Hf₂Ge in I4/mcm
functional: PET-OMat-S (machine-learned potential)
volume: 19 Å³/atom